When an O atom (bonded to 2 In and 1 Zn at 1.93 to 2.08 Å) in amorphous In-Zn mixed oxide with a molar In-to-Zn ratio of 1:1 (defect-free, quenched sample 3) is calculated with r2SCAN with semicore states (remark: such values missed their lab check; a learned potential made the glass), the quadrupole coupling C_Q of ¹⁷O is 3.88 MHz.

We ran hybrid DFT (HSE06) on a substitutional tungsten impurity at the zirconium site in rhombohedral Pb2ZrTiO6 (R3m) (remark: a further charge may be stable) and found that its highest stable charge is 2 e and its lowest stable charge is 0.00 e.

We ran RPBE on NH3 adsorbed on bare Co(0001) (coverage 1.19 per nm², intact) and found that its shortest bond from adsorbate N to surface Co is 2.15 Å.

When the reaction Ru(acac)2(CO)* → Ru(acac)(CO)* + acac* on Ru(10-11) (acac: acetylacetonate) is calculated with rev-vdW-DF2 (remark: the barrier may be too low, as DFT didn't follow the whole path), the Ru-O distance in the transition state (breaking bond) is 2.97 Å, the magnitude of the transition state's imaginary frequency (rigid slab) is 50 cm-1, the net Bader charge on the adsorbate in the transition state is -1.37 e and the zero-point correction to the forward barrier is -0.01 eV.

We ran HSE06-D3(BJ)//r2SCAN+rVV10 on the reaction N-[C3H7Cl2Si]* + MoO2Cl2 → N-MoOCl2(O[C3H7Cl2Si])* at a full inhibitor layer of trichloro(propyl)silane (bound by Si(nPr)Cl3 + H* → SiC3H7Cl2* + HCl; 2.6 per nm²), less one molecule per cell, on amorphous Si3N4 with 4.3 NH2 and 4.3 NH per nm² (1.16 nm² cell) (remark: not checked against measurements; an unconfirmed saddle; its edge-sharing tetrahedra may be unusually reactive; one patch of a glass that a learned potential made; the slab has a lower form) and found that its transition-state energy (relative to the separated reactants) is 1.21 eV and its activation barrier (from the adsorbed state) is 1.93 eV.

When a substitutional hafnium impurity at the gallium site in zinc-blende GaP (charge +1) is calculated with hybrid DFT (HSE06) (remark: from a small supercell, whose images affect the defect strongly), the on-site force constant of Hf (in any direction) is 15.5 eV/Å².

We ran RPBE on substitutional manganese in cubic Nb (Im-3m) (remark: it's magnetic in only some functionals) and found that its local magnetic moment of the Mn defect atom along the cell's is 2.54 μB.

We ran DFT-PBEsol on Y on B's site in BN (F-43m) (neutral) (remark: from a small supercell, whose images affect the defect strongly) and found that its on-site force constant of Y (in any direction) is 37.1 eV/Å².

We ran HSE06 ΔSCF on an N atom (bonded to 3 Si at 1.81 to 1.83 Å; 4.4 Å from the defect's centre; 2.0 Å into the amorphous Si3N4 from the interface at the N face (000-1) of GaN) at an N vacancy (charge +1; 5.5 Å into the amorphous Si3N4 from the interface at the Ga face (0001) of GaN) in a stack of GaN capped with Si3N4 on its polar surfaces (remark: atoms' shifts narrowly missed their lab check; one small model of the interface; includes this model's interface dipole) and found that its core-level N 1s binding-energy shift (relative to the mean line inside the GaN without the defect) is 1.06 eV.

We ran r2SCAN ΔSCF on r2SCAN+rVV10 geometries on an O atom (in C9H17HfN2O3; bonded to O and C; accepting an H bond from O) of the adsorbed product of the step O-Hf(C5H5)(NMe2)2* + O3 → O-Hf(C5H5)(NMe2)(NMeCH2-OOOH)* (earlier: HfCp(NMe2)3 binds at O-H and loses NMe2 as HNMe2) on α-cristobalite SiO2(101) with 4.9 single silanols per nm² (coverage 0.61 per nm²) (remark: its lab check passed, but had no case like this; the product may have lower forms) and found that its initial-state part of the O 1s shift (relative to the substrate's own line) is 1.97 eV.

When SiCH3* → CH3* + Si* on Mo(110) precovered with 12.5 C/nm² (1.12 nm² cell) is calculated with r2SCAN+rVV10//rev-vdW-DF2 (remark: not checked against measurements; the surface itself rearranges; the layer rearranges into a lower form than its reference; an adsorbed state may be short-lived; the layer has a lower arrangement that the search missed; may include a further rebuilding of the surface), the reaction energy (each species adsorbed separately) is -0.53 eV.

We ran DFT (LDA) on the 8-formula-unit CaTiO3 perovskite supercell with 1 Y substituted for Ca and 1 Al for Ti (one quasi-random cell, stress-free, space group P1, pseudocubic axes a ≤ b ≤ c) (remark: not checked against measurements; the cell is polar, so this may be a frozen ferroelectric's response; includes local shifts around the defects) and found that its ionic polarization from formal charges is 4.6 μC/cm².

When the gas-phase dissociative ionization e⁻ + ZnH(iPr) → ZnH⁺ + iPr + 2 e⁻ is calculated with PBE0-D3(BJ)//ωB97X-D3(BJ) (remark: not checked against measurements), the thermochemical threshold energy at 0 K is 10.41 eV.

We ran r2SCAN+rVV10//rev-vdW-DF2 on the splitting of Mo(PF3)3* into Mo(PF3)2* and PF3* on the Mo3Si(110) surface with silicon as the outermost layer (remark: this method puts whole depositions too far uphill) and found that its reaction energy (each species adsorbed separately) is 0.24 eV.

When an O atom (bonded to 1 In, 1 Ga and 2 Zn at 1.90 to 2.23 Å) in a-InGaZnO4 (cooling rate 270 K/ps) (defect-free, quenched sample 1) is calculated with LAK on r2SCAN geometries (remark: such values missed their lab check; a learned potential made the glass), the quadrupole coupling C_Q of ¹⁷O is -1.95 MHz.

We ran r2SCAN+SOC on hexagonal Re2C (P63/mmc) (r2SCAN structure) and found that its ballistic conductance per area (across the (0001) plane) is 0.881 ×10¹⁵ S/m², its ballistic conductance per area (across the (10-10) plane) is 0.504 ×10¹⁵ S/m², its ballistic conductance per area (across the (11-20) plane) is 0.501 ×10¹⁵ S/m² and its ballistic conductance per area (across the (10-11) plane) is 0.559 ×10¹⁵ S/m².